Calculated properties

## the gas-phase dissociative ionization e⁻ + Ti(NMe2)(OH)2 → Ti(NMe2)(OH)⁺ + OH + 2 e⁻
CCSD(T)//ωB97X-D3(BJ) results
remark: not checked against measurements
thermodynamic energy threshold E_thr at 0 K: 11.61 eV

## polar Pca2₁ phase of Hf0.5Zr0.5O2 with 3.12 cat.% Ge, zero stress, single Zr16Hf15GeO64 SQS, single domain, axis 1 ∥ long axis, axis 3 ∥ P (fluorite reference)
hybrid DFT (HSE06) results
remark: not checked against measurements
piezoelectric constant e33: -1.47 C/m²
piezoelectric constant e31: -2.25 C/m²
piezoelectric constant e32: -1.63 C/m²
piezoelectric constant e15: -0.41 C/m²
piezoelectric constant e24: 0.69 C/m²

## solid Al2(C4H7O3)2(Me)4 (C4H7O3 has SMILES COC(=O)C(C)[O-]), molecular crystal, SG P21/c, 2 f.u./primitive cell, hypothetical packing modeled on the Ga analog
rev-vdW-DF2 results
remark: this method missed its lab check on differences between like compounds; melting and decomposition are ignored; this method overstates metal-organics' vapor pressures, on average over tenfold; this functional's sublimation energies depend on the pseudopotentials
log10(p_vap/Pa) at 25 °C: -5.3
log10(p_vap/Pa) at 100 °C: -0.3
log10(p_vap/Pa) at 150 °C: 2.0
log10(p_vap/Pa) at 200 °C: 3.8
sublimation temperature at 1 Torr vapor pressure: 427 K

## a-SiO2 with a surface OH coverage of 4.1 per nm², MoO2Br2 adsorbed on a full inhibitor layer of acetic acid (bound by AcOH + OH* → C2H3O2* + H2O; 3.4 per nm²), surface cell area 1.45 nm², p = 10 Pa
transition-state theory on r2SCAN+rVV10 results
remark: not checked against measurements; one patch of a glass that a learned potential made; the slab has a lower form; with estimated vibrations
log10 θ_mol,eq (fractional, non-reactive) at 400 °C: -7.3

## CH3C(CH3)N adsorbate on Mo(110)
optB88-vdW//rev-vdW-DF2 results
remark: the same calculation in rev-vdW-DF2 missed its lab check
formation energy referenced to gas-phase CH4, NH3 and H2: 0.62 eV

## HfNi2Si2 (I4/mmm), J ⟂ [100] within the (001) surface plane, single crystal, Fuchs-Sondheimer-type diffuse surfaces with p = 0
r2SCAN + a Boltzmann size-effect model results
remark: not checked against measurements; its bulk resistivity comes from a calculation that missed its lab check
295 K resistivity of a square nanowire, 5 nm × 5 nm cross-section: 44.9 uOhm cm
295 K resistivity of a square nanowire, 10 nm × 10 nm cross-section: 29.6 uOhm cm
295 K resistivity of a square nanowire, 20 nm × 20 nm cross-section: 22.0 uOhm cm

## a 4-atom Ta cluster on Ru(0001), unreacted with the surface
RPBE results
remark: the same calculation in r2SCAN+rVV10 missed its lab check
energy of the heaped or upright form less the flat-lying form: 1.61 eV

## Ge-doped rutile TiO2 (1 Ge replacing Ti in 8 formula units), (110)-oriented film, in-plane lattice constants fixed to those of RuO2, space group Cm (No. 8)
DFT-PBEsol results
remark: not checked against measurements; for one orientation of the dopants
strain energy relative to the unstrained cell: 89.0 meV per formula unit
average in-plane stress σ_avg (> 0 for tension): 6.3 GPa
film in-plane strain set through the basal cell parameter (positive in tension): -2.40 %
in-plane strain imposed via lattice parameter c (positive = tensile): 5.36 %